{"formula": "K2AuSb(110) surface", "sg": "Cmcm, No. 63", "case": "terminated by a half layer of K over Sb, from the bulk band edges", "xc": "HSE06", "ionization potential [eV]": 2.75}
{"formula": "Cu2HgSiTe3Se(11-1) surface", "sg": "Cm, No. 8", "case": "terminated by a half layer of Hg over Se, from the bulk band edges", "xc": "r2SCAN+rVV10", "ionization potential [eV]": 4.63}